Computed values

When Rb2TcIBr5 (I4mm) is calculated with hybrid DFT (HSE06), the calculated least direct gap is 2.29 eV.

We ran hybrid DFT (HSE06) on K3Na3MgCl8 (R-3m) and found that its calculated least direct gap is 6.47 eV and its calculated band gap with spin-orbit coupling is 6.43 eV.

We ran hybrid DFT (HSE06) on BaV2SiO8 (P-3) and found that its calculated least direct gap is 4.96 eV and its calculated band gap with spin-orbit coupling is 4.85 eV.

When Ca2MnBr6 (C2/m) is calculated with hybrid DFT (HSE06), the calculated least direct gap is 4.72 eV.

We ran hybrid DFT (HSE06) on MgRu2O8 (P1) and found that its calculated least direct gap is 0.63 eV.

We ran hybrid DFT (HSE06) on HgTiI3 (P-6c2) and found that its calculated least direct gap is 1.18 eV and its calculated band gap with spin-orbit coupling is 1.07 eV.

When Ba2SrUO6 (P21/c) is calculated with hybrid DFT (HSE06), the calculated least direct gap is 4.20 eV, the calculated band gap with spin-orbit coupling is 3.82 eV and the calculated least direct gap with spin-orbit coupling is 3.84 eV.

We ran hybrid DFT (HSE06) on Sr5In2P6 (Pbam) and found that its calculated least direct gap is 0.99 eV and its calculated band gap with spin-orbit coupling is 0.99 eV.

When C11H8O4 (P-1) is calculated with r²SCAN+rVV10, the calculated least direct gap is 2.79 eV.

When BiNiIrO6 (P42nm) is calculated with hybrid DFT (HSE06), the calculated least direct gap is 1.40 eV.

When RbLiPbO3 (P21/m) is calculated with hybrid DFT (HSE06), the calculated least direct gap is 2.81 eV, the calculated band gap with spin-orbit coupling is 2.70 eV and the calculated least direct gap with spin-orbit coupling is 2.84 eV.

When LiEu3SiO4Cl3 (Pmna) is calculated with hybrid DFT (HSE06), the calculated least direct gap is 2.81 eV.